DFT results

Crystal & Symmetry & Theory & Result & measured \\
\hline
Mg$_4$As$_2$BrCl & P2/m, monoclinic & PBE & modulus of rigidity (Hill average) 20.51 GPa; VRH Young's modulus 53.77 GPa; Voigt-Reuss-Hill Poisson ratio ν$_{VRH}$ 0.311; polycrystalline P-wave velocity 4.762 km s⁻¹; isotropic aggregate V$_S$ 2.495 km s⁻¹; Debye temperature Θ$_D$ from the average sound velocity 292.9 K & - \\
ordered In$_{0.5}$Al$_{0.5}$N & Cm, monoclinic & PBE & calculated direct band gap 1.219 eV & In0.5Al0.5N (alloy, wurtzite, P63mc): optical gap 2.56 eV (film, sputtered on sapphire, degenerate n-type 10^20-10^21 cm-3, Burstein-Moss shifted) \\